First-principles data

Formula, Space group, Theory, Remark, Mixing energy relative to SrZrO3 and CaZrO3 in the I4/mcm structure [meV/atom]
SrCa3Zr4O12, P-42m, HSE, doubtful: the cell and its end members may not have kept one structure, 2.203
Sr3CaZr4O12, P-42m, TPSS, doubtful: it includes the strain energy of another functional's geometry, 2.445